Calculated properties

At the HSE06+D3(BJ) level, Ge substituting for Ga (site 2 of 8) in Ga8Se5S3 in P3m1 (1 in 24) (remark: doubtful) shows a net spin magnetic moment per cell of 1 Bohr magnetons.
According to r2SCAN+D3(BJ), Ge substituting for P in LiHAlPO5 in P-1 (1 in 4) has a net spin magnetic moment per cell of 1 Bohr magnetons and a largest on-site spin moment of 0.480 Bohr magnetons.
According to PBEsol+SOC, Rh substituting for Nb in KNbO3 in Pm (1 in 6) has a net spin magnetic moment per cell of 1.977 Bohr magnetons, a largest on-site spin moment of 0.901 Bohr magnetons and a maximum absolute local orbital moment of 0.090 Bohr magnetons.
At the PBEsol level, Br on the Fe site (site 1 of 2) in iron disilicide (FeSi$_2$) in Cmce (4.17% Br doping) shows a net spin magnetic moment per cell of 0.906 Bohr magnetons and a largest on-site spin moment of 0.122 Bohr magnetons.
At the PBEsol level, Bi substituting for Cr in L12 CrPt3 in Pm-3m (1 in 8) (remark: doubtful) shows a net spin magnetic moment per cell of 19.54 Bohr magnetons.
At the rVV10 level, Mn substituting for Si in orthorhombic SiSe2 in Ibam (1 in 12) shows a net spin magnetic moment per cell of 3 Bohr magnetons and a largest on-site spin moment of 2.864 Bohr magnetons.
According to TASK, Bi on the Ti site in ilmenite nickel titanate (25% Bi doping) (remark: not the ground state) has a net spin magnetic moment per cell of 8.99 Bohr magnetons and a largest on-site spin moment of 1.796 Bohr magnetons.
According to LDA, neutral Li at an interstitial site in TeSO$_4$ in Cc (24-atom supercell) has a net spin magnetic moment per cell of 0.999 Bohr magnetons and a largest on-site spin moment of 0.385 Bohr magnetons.
At the r2SCAN level, Ca on the K site in ordered Cs$_{0.5}$K$_{0.5}$O in C2/c (1-in-8 replacement) shows a net spin magnetic moment per cell of 1 Bohr magnetons and a largest on-site spin moment of 0.038 Bohr magnetons.
At the r2SCAN+rVV10 level, As on the Se site in ordered Cd$_{0.25}$Hg$_{0.75}$Se in I$\bar{4}$2m (1-in-16 replacement) (remark: doubtful: the moment doesn't fit the electron count, so bands are partly filled on this k-mesh) shows a net spin magnetic moment per cell of 0.500 Bohr magnetons and a largest on-site spin moment of 0.117 Bohr magnetons.
According to HSE06, Re on the Hg site in cinnabar (mercury sulfide) (1-in-12 replacement) has a net spin magnetic moment per cell of 1 Bohr magnetons and a largest on-site spin moment of 0.902 Bohr magnetons.
According to r2SCAN, Pb substituting for Tl (site 1 of 2) in RbLaTl2I6 in R3 (1 in 6) has a net spin magnetic moment per cell of 1 Bohr magnetons and a largest on-site spin moment of 0.363 Bohr magnetons.